DFT results

a wurtzite-phase Al0.67Sc0.33N(0001) layer between two platinum (111) contacts held at the same potential (8 cation planes thick, ordered alloy with zigzag chains of the rarer cation, fcc Pt strained to fit the film, abrupt single-domain model, with 1/3 N added for each outermost cation at its top interface, polarized away from the top interface) was studied in PBEsol on r2SCAN+rVV10 geometries (remark: the same calculation in HSE06 missed its lab check), where its electron barrier height for polarization directed away from the interface equals 1.90 eV, its electron Schottky barrier height with polarization pointing toward the interface equals 1.80 eV, its p-type Schottky barrier with polarisation pointing away from the interface equals 0.90 eV and its hole Schottky barrier height with polarization pointing toward the interface equals 1.00 eV.
Cp adsorbed on Rh(111) precovered with 7.9 CO per nm² (surface cell area 1.01 nm²) was studied in rev-vdW-DF2 (remark: this method missed its lab check on clean surfaces), where its formation energy referenced to gas-phase CH4 and H2 equals 3.95 eV and its coverage-induced change in adsorption energy from the clean surface (positive if weaker) equals 0.35 eV.
A C atom (in C2H5Ga; bonded to 3 H and C) of reacted GaEt3 (split into C2H5Ga (on Al and Ru) and 2 × C2H5 (on Ru)) on bare RuAl(110) (coverage 1.00 per nm²) was studied in RPBE ΔSCF on r2SCAN+rVV10 geometries (remark: not checked against measurements; other products may be lower; the hole is probably overscreened in this small cell; a charge-transfer final state, so the main line may lie higher), where its C 1s core-level shift vs. C bonded to 3 H and C in gaseous TEGa (adsorbate-free surface work function added) equals -0.61 eV.
Co (single atom) / free-standing pristine 1L InSe (adatom at its adsorption site, supercell with 64 sheet atoms) was studied in r2SCAN+rVV10, where its top filled electronic level, measured from the vacuum level on the side where the atom sits equals -5.25 eV and its E_LUMO − E_vac (atom side) equals -4.23 eV.
Within r2SCAN + T-matrix and Boltzmann transport, Pt on Si's site in 3C-SiC (space group F-43m) (charge +2, no free-carrier scattering, 1e20 defects/cm³) (remark: this method missed its lab check on dopants that give free carriers; the defect's scattering is probably a little low) is found to have a phonon thermal conductivity at 200 K of 202 W/(m K), a phonon thermal conductivity at 400 K of 144 W/(m K) and a phonon thermal conductivity at 600 K of 110 W/(m K).
Within RPBE//r2SCAN+rVV10, an inhibitor layer of tris(dimethylamino)(methyl)silane (bound by SiMe(NMe2)3 → SiC7H20N3* + ½ H2) on clean Cu(111) surface (1.48 nm² supercell) (remark: r2SCAN+rVV10 missed its lab check on layers' densities and losses; the full layer is unfavourable at 200 °C and 100 Pa; this layer may not form) is found to have a θ_sat, until sites run out or further molecules gain over 0.5 eV less than the first of 2.0 molecules per nm².
An O atom (bonded to 1 In, 1 Ga and 1 Zn; 3.52 Å from the defect) at an O vacancy holding two H (charge +2; as one H on metal and a hydroxyl; the missing O was bonded to 3 In and 1 Zn; nearest metals In at 2.1 Å, In at 2.1 Å, In at 2.6 Å, Zn at 2.7 Å and Ga at 3.2 Å) in amorphous InGaZnO4 (cooled at 3 K/ps) was studied in DFT-r2SCAN (remark: such values missed their lab check; a learned potential made the glass), where its ¹⁷O NMR quadrupolar coupling parameter C_Q equals 3.22 MHz and its electric field gradient asymmetry parameter equals 0.47.
CHCC/Co(0001) was studied in rev-vdW-DF2, where its minimum adsorbate–surface C–Co distance equals 1.84 angstrom, its maximum C–C bond distance in the adsorbate equals 1.39 angstrom and its carbon–hydrogen bond length in the adsorbate equals 1.10 angstrom.
rhombohedral Al2O3 (space group R-3c) (corundum phase, relaxed shear deformation on the (11-20) plane in the [1-100] direction) was studied in DFT-r2SCAN, where its G (small strain) equals 168 GPa.
Within DFT-r2SCAN, W at the coincidence interface of Ru(0001) with bcc Ta(110) (one solute atom per 0.76 nm², matched at 6:5 surface cells, rotated by 19.5°, Ta strained by 0.2% and -1.8%) (remark: this method missed its lab check; an idealized interface, with no sites tried inside the Ta; the conductor would break within itself first) is found to have a Rice-Wang change in work of separation per solute atom, solute on the Ru fracture surface (negative if embrittling) of -0.29 eV and a W_sep(segregated) − W_sep(clean), solute on the Ru free surface of -0.06 J/m2.
Within r2SCAN+rVV10, HF/hydroxylated In2O3(111) (bixbyite, 2.3 HF per nm² adsorbed on a surface with 3.4 bridging OH per nm²) (1.78 nm² surface cell) (remark: a rebuilt layer, which a real surface needn't reach) is found to have a mean Bader charge before modification of surface O bonded to 1 H of the added atoms of -1.25 e, a mean net atomic charge (Bader) after modification, surface O with 1 added H neighbours of -1.26 e, an average backbond length to In before the modification for surface O bound to 1 of the added H (intact backbonds only) of 2.167 angstrom and an average length of the unbroken O–In back bonds after surface modification, for surface O atoms with 1 added H attached of 2.233 angstrom.
an isolated pair of neutral Sc and Nb atoms (lowest electronic state found, relative to the separate atoms) was studied in scalar-relativistic MP2 (remark: not checked against measurements; far from CCSD(T), as second order isn't enough), where its pair potential V(r) at r = 1.4 Å equals 14.66 eV, its pair potential V(r) at r = 1.5 Å equals 7.259 eV and its pair potential V(r) at r = 1.6 Å equals 2.789 eV.
a substrate-free (001) film of beta-Ga2O3 (C2/m) made up of 6 cationic layers (orientation referred to a 12.2 Å × 3.0 Å × 5.8 Å cell, in-plane strain εxx = εyy = -2%, uncovered faces) was studied in r2SCAN+rVV10 (remark: not checked against measurements), where its tension-positive in-plane stress of the strain-matched bulk in the direction of the 2.98 Å cell edge equals -8.54 GPa, its bulk stress σyy at the same strain (y in-plane and perpendicular to the 2.98 Å cell edge, tension positive) equals -4.92 GPa, its magnitude of the in-plane shear component of the bulk stress tensor at the same strain (x along the 2.98 Å cell vector) equals 0.00 GPa, its surface stress fxx (x along the 2.98 Å cell edge, tensile > 0) equals 2.25 N/m, its surface stress ⊥ 2.98 Å cell edge (+ tensile, − compressive) equals 9.90 N/m and its shear surface stress abs(f12) (axis 1 along the 2.98 Å lattice vector) equals 0.01 N/m.
Within r2SCAN-D4//ωB97X-D3(BJ), the gas-phase dissociation Ta(NtBu)H2 → Ta(NtBu)H + H (remark: not checked against measurements; a ground state's spin is unsure; lacks the spin-orbit correction) is found to have a bond strength (BDE, 0 K) of 3.31 eV.
Cd-substituted InP (F-43m, 3.12% Cd occupancy on the In site, 6.1×10²⁰ cm⁻³) (periodic dopant array, charge state q = 0, cell fixed to the undoped r2SCAN+rVV10 lattice, no SOC) was studied in DFT-r2SCAN (remark: not checked against measurements), where its doping-induced valence band edge shift (aligned at the host cores) equals 0.078 eV, its band-unfolding weight of the VBM state equals 97 %, its VBM weight on Cd equals 2.2 %, its conduction-band shift ΔEc relative to the undoped crystal, aligned at the host cores equals 0.060 eV, its spectral weight PKm(k) of the conduction band edge state equals 99 % and its Cd-projected weight of the conduction-band edge equals 0.7 %.
the gas-phase dissociative electron attachment e⁻ + Ta(NtBu)(NEtMe) → Ta(NtBu) + NEtMe⁻ was studied in B2GP-PLYP-D3(BJ)//ωB97X-D3(BJ) (remark: not checked against measurements), where its thermodynamic threshold energy at 0 K equals 3.29 eV.
SiH(NMe2)3 adsorbed on bare Ni(111) (coverage 1.20 per nm², intact) was studied in r2SCAN+rVV10 (remark: at best metastable, as a reacted form is lower in r2SCAN+rVV10), where its shortest H-Ni bond length between adsorbate and surface equals 1.63 angstrom, its largest change in Si–H bond distance upon adsorption equals 0.082 angstrom and its largest change in Si–N bond distance upon adsorption equals -0.020 angstrom.
CH3C(O)2CHC(CH3)O/Mo(321) was studied in RPBE//rev-vdW-DF2 (remark: the same calculation in rev-vdW-DF2 missed its lab check; some starts fell apart, so it may be short-lived), where its formation energy taking CH4(g), H2O(g) and H2(g) as reference states equals 4.01 eV.
The H-Sr pair (H_i–Sr_Hf) in monoclinic HfO2 (space group P2_1/c) (net spin moment: 1 μB for charge -2, 0 μB for charge -3) was studied in DFT-HSE06 (remark: one charge is never the lowest (negative U); the pair isn't bound at some charges; the host also self-traps holes; such energies were too low in their lab check), where its vertical emission energy for radiative hole capture at charge state -3 equals 1.20 eV and its vertical absorption energy for exciting a valence band electron to the defect at charge -2 equals 5.09 eV.
Within a mean-field microkinetic model on RPBE//rev-vdW-DF2 (worse than guessing on published processes), thermal ALD of NiSi2 on Si-terminated NiSi2(111) from NiCp2, then SiCl4, then H2 (doses: 10 Pa for 2 s then 100 Pa for 10 s then 100 Pa for 10 s, with 5 s purges) (remark: this model missed its lab check; growth from the precursor alone may be false; the model has no sink for the precursor's carbon, so any that stays limits growth; saturation is unsure, as dense layers rebuild the surface; no growth of NiSi2; that may be false, as this functional puts deposition too far uphill) is found to have a net GPC (Ni, 400 °C) of 0.00 atoms/nm² and a net GPC (Si, 400 °C) of 0.00 atoms/nm².
(dimethylamino)trimethylsilane adsorbed on hydroxylated (0001) surface of wurtzite ZnO with 5.6 bridging OH groups per nm² (1.08 nm² supercell) was studied in transition-state theory on HSE06-D3(BJ)//r2SCAN+rVV10 (remark: not checked against measurements; includes a rearrangement of the surface; the polar slab has an unscreened field), where its Arrhenius E_des for intact molecular desorption at 250 °C equals 0.82 eV, its log10 k_des (k_des in s⁻¹) for desorption of the intact molecule at 150 °C equals 9.2, its log10 k_des (k_des in s⁻¹) for desorption of the intact molecule at 250 °C equals 11.1 and its log10 k_des (k_des in s⁻¹) for desorption of the intact molecule at 350 °C equals 12.4.
Within PBEsol with a finer k-mesh on r2SCAN+rVV10 geometries, a short-circuited Rh(001)/KNbO3(001)/Rh(001) capacitor with a tetragonal P4mm film (17 cation planes thick, ending in KO, fcc Rh strained to fit the film, abrupt single-domain model) (remark: the same calculation in HSE06 missed its lab check; a band edge is near the Fermi level in r2SCAN+rVV10, so carriers may spill into the film) is found to have an electron barrier height for polarization directed away from the interface of 0.62 eV, an electron Schottky barrier height with polarization pointing toward the interface of 0.06 eV, a p-type Schottky barrier with polarisation pointing away from the interface of 0.93 eV and a hole Schottky barrier height with polarization pointing toward the interface of 1.49 eV.
Within ωB97M-V/SMD//B3LYP-D4, aqueous Si–C hydrolysis by H2O in SiC or SiCO modeled as a Si(CH2SiH3)2F-CH2SiH3 cluster (associative mechanism, in pure water, 3 extra water molecules treated explicitly) (remark: this method missed its lab check; the change with temperature is unreliable) is found to have a Gibbs free energy of activation ΔG‡ at 80 °C for the greatest climb from the reactants or any previously reached minimum of 191.0 kJ mol⁻¹, a decadic logarithm of the Eyring–Polanyi rate per bond in s⁻¹ at 80 °C in neat water of -15.4, a Gibbs free energy of activation ΔG‡ at 160 °C for the greatest climb from the reactants or any previously reached minimum of 204.9 kJ mol⁻¹ and a decadic logarithm of the Eyring–Polanyi rate per bond in s⁻¹ at 160 °C in neat water of -11.8.
Within DFT-r2SCAN, an C atom in an interstitial site of the asymmetric 70° (10 -6 -4 1)/(8 -6 -2 -9) GB in hcp Ru (stability rank 49 (of 94 sites, from the most stable down) by ML interatomic potential, 0.99 solute atoms per nm² of area) is found to have a minimum C-Ru internuclear distance of 1.99 angstrom, a C solute Bader net charge of -0.89 e and a Voronoi atomic volume at the carbon solute of 8.4 Å3.
Within ωB97M-V/SMD//B3LYP-D4, the transition state in the aqueous cleavage of the Ge-H bond of GeH(GeH3)2-H (a cluster model of germanium) by water (helped by H3PO4) (3 further explicit waters, etchant at 1 mol/L, direct path with no adduct; at this point: Ge-O forms, Ge-H breaks and 3 H transfers) is found to have a bond order (Wiberg) of the Ge–H linkage to the departing fragment of 0.40, an IAO-derived charge of the germanium center of 0.34 e, an IAO atomic charge on the departing H atom of -0.16 e and a WBI of the forming Ge–O bond of 0.23.
Within LAK on r2SCAN geometries, an In atom (bonded to 6 O; 3.98 Å from the defect) at an O vacancy (charge +2; the missing O was bonded to 2 In and 1 Ga; nearest metals Ga at 2.0 Å, In at 2.0 Å, In at 2.9 Å, In at 3.4 Å and Ga at 3.5 Å) in amorphous mixed oxide of indium, gallium and zinc in the atomic proportions 1:2:1 (remark: such values missed their lab check, which had only other elements; a learned potential made the glass; includes a lasting rearrangement of the glass) is found to have a ¹¹⁵In quadrupole coupling C_Q (eQV_zz/h) of -175 MHz.
A Ga atom (neighbours O at 1.87, 1.88, 1.90 and 1.98 Å; nearest metal Zn at 3.05 Å) in amorphous mixed oxide of indium, gallium and zinc in the atomic proportions 4:1:1 (pristine, quenched model 1) was studied in HSE06 ΔSCF on r2SCAN geometries (remark: not checked against measurements; a learned potential made the glass), where its Ga 2p XPS binding energy shift vs. the mean over Ga atoms in the defect-free film equals 0.35 eV.
Within rev-vdW-DF2//r2SCAN+rVV10, (tert-butylimido)tris(dimethylamido)tantalum adsorbed on a full inhibitor layer of aniline (bound by aniline → C6H6N* + ½ H2; 2.0 per nm²) on clean W(110) surface (1.48 nm² supercell) (remark: not checked against measurements) is found to have an adsorption energy for molecular (undissociated) adsorption, negative if favourable of -0.96 eV.
An interstitial N atom in tetragonal Ru2Al3 (space group I4/mmm) (energetically preferred site, N with 2 Al and 4 Ru neighbors) was studied in DFT-r2SCAN, where its Bader charge on N equals -1.72 e and its V_Bader(N) equals 9.9 Å3.
Within r2SCAN+rVV10, MoOCl4 adsorption on Si(100)-2×1 with a single Cl on each atom of every dimer (molecular adsorption, coverage 0.85 nm⁻²) (remark: the gap nearly closes, so it's sensitive to the cell and method) is found to have an E_def(surface) of 0.02 eV, a deformation energy of the adsorbate of 0.01 eV, an adsorbate-surface interaction energy E_int at the adsorbed geometry of -0.49 eV, a non-local van der Waals contribution to the adsorption energy of -0.33 eV, a change in zero-point energy upon adsorption of 0.01 eV and a highest-frequency harmonic mode of the adsorbate of 1054 cm^-1.
Within PBEsol (partly with r2SCAN force constants) + T-matrix and Boltzmann transport, Ru on the Al site in 2H-AlN (net charge +1 per defect, number density 1 x 10^20/cm^3, scattering by free charge carriers excluded) (remark: the same calculation in r2SCAN missed its lab check on dopants that give free carriers; from a small supercell, whose images affect the defect strongly) is found to have an average phonon-defect relaxation rate 1/τ at 2 THz, mass mismatch only of 1.4 ns⁻¹, an average phonon-defect relaxation rate 1/τ at 3 THz, mass mismatch only of 12 ns⁻¹, an average phonon-defect relaxation rate 1/τ at 4 THz, mass mismatch only of 91 ns⁻¹, an average phonon-defect relaxation rate 1/τ at 6 THz, mass mismatch only of 130 ns⁻¹, an average phonon-defect relaxation rate 1/τ at 8 THz, mass mismatch only of 64 ns⁻¹ and an average phonon-defect relaxation rate 1/τ at 12 THz, mass mismatch only of 61 ns⁻¹.
Within optB88-vdW//r2SCAN+rVV10, the reaction O-H* + HfCp2Me2 → O-Hf(C5H5)2Me* + CH4 (HfCp2Me2 = bis(cyclopentadienyl)dimethylhafnium) on Cu2O(100) model of the Cu native oxide, with 5.6 bridging OH sites per nm² (1.43 nm² supercell) (remark: r2SCAN+rVV10 missed its lab check on barriers) is found to have an activation barrier from the adsorbed state of 0.49 eV and a saddle-point energy relative to the isolated reactants of -0.50 eV.